DFT results

KLaTiO4 [P4/nmm] was studied in DFT (r2SCAN), where its formation energy equals -3.3 eV per atom.

Within DFT (r2SCAN), Ag3Sn2Ge3P6 [I-43m, no. 217] is found to have a formation energy of -0.1 eV per atom.

Within DFT (r2SCAN), Sr4Ru4O11 [P1, no. 1] is found to have a formation energy of -2.0 eV per atom.

Within r2SCAN+U, NaNdFeWO6 [P2_1, no. 4] is found to have a formation energy of -2.6 eV per atom.

Within DFT (r2SCAN), Ti2Se3 [R-3, no. 148] is found to have a formation energy of -1.4 eV per atom.

Within DFT (r2SCAN), CaAgAsO4 [Cmcm, no. 63] is found to have a formation energy of -1.8 eV per atom.

La2Cu2O5 [C2/m] was studied in DFT (r2SCAN), where its formation energy equals -2.4 eV per atom.

Within r2SCAN+rVV10, hexagonal LaBr3 is found to have a formation energy of -2.3 eV per atom. Measurements on LaBr3 (P63/m) find a formation enthalpy of -907.09 kJ/mol (298 K).

Within DFT (r2SCAN), YS2 [C2/m, no. 12] is found to have a formation energy of -2.0 eV per atom.

Within DFT (r2SCAN), Ca3Si2P4 [P2_1/c, no. 14] is found to have a formation energy of -1.0 eV per atom.

Sr2RuO5 [Pnma, no. 62] was studied in DFT (r2SCAN), where its formation energy equals -2.2 eV per atom.

Sr2ScO3Cl [P4/nmm, no. 129] was studied in DFT (r2SCAN), where its formation energy equals -3.3 eV per atom.

Within r2SCAN+rVV10, Mg(H2PO4)2·4H2O [P-1, no. 2] is found to have a formation energy of -1.6 eV per atom.

Ag3VSeS3 [R3m, no. 160] was studied in r2SCAN+rVV10, where its formation energy equals -0.4 eV per atom.

Within DFT (r2SCAN), CaSi2B2O8 [P-1, no. 2] is found to have a formation energy of -2.8 eV per atom.

Cu(C4H4N2)(SCN) [P2_1, no. 4] was studied in r2SCAN+rVV10, where its formation energy equals 0.1 eV per atom.

Within r2SCAN+rVV10, W2MoSe6 [P3m1, no. 156] is found to have a formation energy of -0.7 eV per atom.

La3CuSiSe7 [P6_3, no. 173] was studied in r2SCAN+rVV10, where its formation energy equals -1.7 eV per atom.

Within r2SCAN+U, BaCoIrO6 [P312, no. 149] is found to have a formation energy of -1.5 eV per atom.

MgPd3O6 [Cmmm, no. 65] was studied in DFT (r2SCAN), where its formation energy equals -1.1 eV per atom.

Ba3HfF10 [Cmcm] was studied in DFT (r2SCAN), where its formation energy equals -4.2 eV per atom.

CuSnIrS4 [Imma, no. 74] was studied in DFT (r2SCAN), where its formation energy equals -0.6 eV per atom.

Ba3Ge6O9N4 [P3, no. 143] was studied in DFT (r2SCAN), where its formation energy equals -1.8 eV per atom.

cotunnite-type CaF2 was studied in DFT (r2SCAN), where its formation energy equals -4.2 eV per atom. In experiments on CaF2 (Fm-3m), the formation enthalpy is -1219.6 kJ/mol.